With HSE06@PBE, we obtain for AgAsO3 [No. 15] a theoretical band-gap energy of 2.2 eV.